Computed values

At the r²SCAN level, Gd-155 Moessbauer spectrometry of Gd1 Pb3 (Pm-3m) shows a gadolinium isomer shift δ_IS (rel. to source in SmPd3 matrix) of 0.62 mm/s.
At the r²SCAN level, Gd-155 Moessbauer spectrometry of Gd1 La1 O2 Os2 P2 (P4mm) shows a gadolinium isomer shift δ_IS (rel. to source in SmPd3 matrix) of 0.54 mm/s, a Gd quadrupole coupling constant of 5.03 mm/s, a V_zz(Gd) of 11.4 ×10²¹ V/m² and a Gd quadrupolar asymmetry parameter η_Q of 0.00.